Q: What does HSE06-D3(BJ)//r2SCAN+rVV10 give for the etch step (*Si)3SiH + H2O(g) → (*Si)2SiH(OH) + *SiH (H2O breaking the Si-Si back bond) on Si(111) covered by 1 ML H (one per top Si atom) (1.15 nm² surface cell) (remark: not checked against measurements)?
A: The adsorption energy before reaction (negative if bound) is -0.11 eV and the reaction energy (from the separated reactants to the product) is 0.23 eV.

Task: estimate the HSE06-D3(BJ)//r2SCAN+rVV10 with a ωB97M-V cluster correction result for the reaction O-H* + GeMe4 → O-GeMe3* + CH4 (first ligand exchange) on α-cristobalite SiO$_2$(101) surface with 4.9 single silanol groups/nm² (1.63 nm² supercell) (remark: not checked against measurements).
Answer: adsorption energy before reaction (negative if bound) -0.51 eV, reaction energy (from the separated reactants to the separated products) -1.22 eV, reaction energy (from the separated reactants to the adsorbed products, before desorption) -1.38 eV and desorption energy of the gaseous product 0.16 eV

Task: estimate the rev-vdW-DF2//r2SCAN+rVV10 result for the reaction O-H* + Hf(NMe2)4 → O-Hf(NMe2)3* + HNMe2 (first ligand exchange) on 4H-SiC(0001), with one OH on each top Si atom (0.98 nm² surface cell) (remark: not checked against measurements; on the hexagonally stacked one of this polytype's two terraces).
Answer: adsorption energy before reaction (negative if bound) -0.68 eV and reaction energy (from the separated reactants to the separated products, at the best site found) -1.74 eV

Q: What does HSE06-D3(BJ)//r2SCAN+rVV10 give for the reaction H2(g) + CH3* → H* + CH4(g) (exchange with a surface group; the molecule's H atom bonds to the surface group's C atom, and the rest of the molecule stays on the surface) at a surface In atom on InN(0001) with H background coverage around the reaction site (H on 3 of every 4 surface atoms, including a neighbouring In, 1.30 nm² slab cell) (remark: not checked against measurements)?
A: The adsorption energy before reaction (negative if bound) is -0.20 eV, the reaction energy (from the separated reactants to the separated products) is -0.24 eV, the reaction energy (from the separated reactants to the adsorbed products, before desorption) is -0.63 eV and the desorption energy of the gaseous product is 0.39 eV.

Q: What does rev-vdW-DF2//r2SCAN+rVV10 give for the reaction O-H* + Zr(NMe2)4 → O-Zr(NMe2)3* + HNMe2 (first ligand exchange) on hydroxylated m-ZrO$_2$(001), OH_br density = 7.5 nm⁻² (br = bridging) (1.07 nm² surface cell) (remark: not checked against measurements; crowded by its periodic images)?
A: The adsorption energy before reaction (negative if bound) is -1.75 eV.

Q: What does r2SCAN+rVV10 give for the reaction BH3(g) → BH2* + H* (dissociative adsorption) at the two atoms of one dimer (bare Ge and bare Ge) on biaxially strained (+1.5%) clean Ge(001)-(2×1) (2.64 nm² surface cell) (remark: not checked against measurements)?
A: The adsorption energy before reaction (negative if bound) is -1.50 eV.

Q: What does HSE06-D3(BJ)//r2SCAN+rVV10 give for the reaction GeH4(g) → GeH3* + H* (dissociative adsorption; GeH3 goes to the N atom and H to the Ga atom) at two bonded surface atoms (bare Ga and bare N) on clean (10-10) surface of GaN (1.32 nm² surface cell) (remark: not checked against measurements)?
A: The adsorption energy before reaction (negative if bound) is -0.54 eV, the reaction energy (from the separated reactants to the product) is -2.17 eV and the reaction energy (from the separated reactants to the product, at the best site found) is -2.53 eV.

Q: What does RPBE//r2SCAN+rVV10 give for the ligand transfer F* + Ga(CH3)3 → CH3* + GaF(CH3)2, which hands CH3 to a top Al atom (originally bonded to 3 O and 3 F) on (0001) surface of fluorinated α-Al$_2$O$_3$, 15.3 F atoms/nm² (1.37 nm² surface cell) (remark: not checked against measurements)?
A: The adsorption energy before reaction (negative if bound) is 0.24 eV.

Q: What does rev-vdW-DF2//r2SCAN+rVV10 give for the reaction Si2H6(g) + H* → SiH3* + SiH4(g) (exchange with a surface group; the molecule's Si atom gives one of its own H atoms to the leaving group, and takes the surface's) at a surface Ge atom next to Si on Si(001)-(2×1)-H surface (2.36 nm² surface cell) (remark: not checked against measurements)?
A: The adsorption energy before reaction (negative if bound) is -0.35 eV, the reaction energy (from the separated reactants to the separated products) is -0.44 eV, the reaction energy (from the separated reactants to the adsorbed products, before desorption) is -0.60 eV and the desorption energy of the gaseous product is 0.15 eV.

Q: What does RPBE//r2SCAN+rVV10 give for the etch step HF(g) → F (on 1 Al) + H (on 3 Al) (HF breaking its H-F bond) on (111)-oriented aluminum with a clean surface (1.10 nm² surface cell) (remark: not checked against measurements)?
A: The adsorption energy before reaction (negative if bound) is -0.05 eV and the reaction energy (from the separated reactants to the product) is -0.83 eV.

Q: What does RPBE//r2SCAN+rVV10 give for the reaction N-H* + RuCp2 → N-Ru(C5H5)* + CpH (first ligand exchange) on β-Si$_3$N$_4$(0001) bearing 6.0 NH$_2$ groups and 6.0 NH groups per nm² (1.50 nm² surface cell) (remark: not checked against measurements)?
A: The adsorption energy before reaction (negative if bound) is 0.22 eV, the reaction energy (from the separated reactants to the separated products) is 2.67 eV, the reaction energy (from the separated reactants to the separated products, at the best site found) is 2.30 eV, the reaction energy (from the separated reactants to the adsorbed products, before desorption) is 3.09 eV and the desorption energy of the gaseous product is -0.42 eV.

Task: estimate the HSE06-D3(BJ)//r2SCAN+rVV10 result for the ligand transfer F* + SiCl(CH3)3 → Cl* + SiF(CH3)3, which hands Cl to a top La atom (originally bonded to 9 F) on (0001) LaF$_3$ (1.33 nm² surface cell) (remark: not checked against measurements).
Answer: adsorption energy before reaction (negative if bound) -0.71 eV, reaction energy (from the separated reactants to the separated products) -0.60 eV and reaction energy (from the separated reactants to the adsorbed products, before desorption) -0.40 eV

Task: estimate the rev-vdW-DF2//r2SCAN+rVV10 result for the reaction GeH4(g) → GeH3* + H* (dissociative adsorption; GeH3 goes to the P atom and H to the Ge atom) at the two atoms of one dimer (bare Ge and bare P) on clean Ge(001)-2×1 (2.56 nm² cell) (remark: not checked against measurements).
Answer: adsorption energy before reaction (negative if bound) -0.27 eV and reaction energy (from the separated reactants to the product) -1.13 eV

Task: estimate the HSE06-D3(BJ)//r2SCAN+rVV10 result for the ligand transfer F* + SnCl4 → Cl* + SnFCl3, which hands Cl to a top Zn atom (originally bonded to 4 F and 1 O) on fluorinated hexagonal wurtzite (P6_3mc) ZnO(10-10) with 11.9 F/nm² (1.34 nm² surface cell) (remark: not checked against measurements; the surface is metastable, as it has a lower form).
Answer: adsorption energy before reaction (negative if bound) -0.91 eV, reaction energy (from the separated reactants to the separated products) -0.27 eV, reaction energy (from the separated reactants to the adsorbed products, before desorption) -1.21 eV and desorption energy of the gaseous product 0.95 eV

Q: What does rev-vdW-DF2//r2SCAN+rVV10 give for the reaction Zn(CH3)2(g) → ZnCH3* + CH3* (dissociative adsorption; ZnCH3 goes to the As atom and CH3 to the Ga atom) at a threefold atom at the trench's edge and the dimer atom that it bears (bare Ga and bare As) on clean β2(2×4) reconstruction of GaAs(001) (2.55 nm² surface cell) (remark: not checked against measurements)?
A: The adsorption energy before reaction (negative if bound) is -0.36 eV and the reaction energy (from the separated reactants to the product) is -1.08 eV.

Q: What does ωB97M-V//r2SCAN+rVV10 give for the ligand transfer F* + AlCl(CH3)2 → Cl* + AlF(CH3)2, which hands Cl to a top Al atom (originally bonded to 4 F and 2 O) on amorphous AlOF (a-AlOF) (1.39 nm² surface cell) (remark: not checked against measurements; one site of one small amorphous model; the starting site has a lower form)?
A: The adsorption energy before reaction (negative if bound) is -1.68 eV, the reaction energy (from the separated reactants to the separated products) is 0.21 eV, the reaction energy (from the separated reactants to the adsorbed products, before desorption) is -1.96 eV, the desorption energy of the gaseous product is 2.17 eV and the reaction energy (from the separated reactants to the separated products, in the surface's lowest form found) is 0.07 eV.

Q: What does RPBE//r2SCAN+rVV10 give for the reaction H2 → H* + H* (dissociative adsorption) on unpassivated Pt(111) surface (1.07 nm² surface cell) (remark: not checked against measurements; its electronic state is in doubt)?
A: The adsorption energy before reaction (negative if bound) is 0.08 eV, the reaction energy (from the separated reactants to the product) is -0.53 eV and the reaction energy (from the separated reactants to the product, at the best site found) is -0.60 eV.

Q: What does RPBE//r2SCAN+rVV10 give for the reaction O-H* + Hf(MeCp)2Me(OMe) → O-Hf(MeCp)2(OMe)* + CH4 (first ligand exchange) on m-HfO$_2$(-111) surface with mixed hydroxylation, 2.3 bridging and 2.3 terminal OH per nm² (1.31 nm² surface cell) (remark: not checked against measurements)?
A: The adsorption energy before reaction (negative if bound) is 1.45 eV and the reaction energy (from the separated reactants to the separated products, at the best site found) is -1.04 eV.

Task: estimate the RPBE//r2SCAN+rVV10 result for the etch step SF6(g) → 3 F (each on 1 Rh) + SF3 (near the surface, with no covalent bond to it), where the SF3 is held as a cation (SF6 breaking its S-F bond) on bare Rh(111) (0.99 nm² cell) (remark: not checked against measurements; its electronic state is in doubt; r2SCAN+rVV10's magnetism here may be an artefact).
Answer: adsorption energy before reaction (negative if bound) 0.23 eV and reaction energy (from the separated reactants to the product) -0.94 eV

Task: estimate the HSE06-D3(BJ)//r2SCAN+rVV10 result for the etch step HF(g) → F (on 1 In) + H (on 1 O) (HF splitting its H-F bond, starting over In and O) on amorphous InGaZnO4 with 6.9 OH per nm² (1.16 nm² cell) (remark: not checked against measurements; one patch of a glass that a learned potential made; the surface is metastable, as it has a lower form).
Answer: adsorption energy before reaction (negative if bound) -0.59 eV and reaction energy (from the separated reactants to the product) -0.74 eV

Q: What does r2SCAN+rVV10 give for the ligand transfer F* + TiCl4 → Cl* + TiFCl3, which hands Cl to the added Zr atom (originally bonded to 6 F) on β-ZrF$_4$(100) decorated with a single ZrF$_4$ unit (1.54 nm² surface cell) (remark: not checked against measurements)?
A: The adsorption energy before reaction (negative if bound) is -1.16 eV, the reaction energy (from the separated reactants to the separated products) is 0.06 eV, the reaction energy (from the separated reactants to the adsorbed products, before desorption) is -0.97 eV and the desorption energy of the gaseous product is 1.04 eV.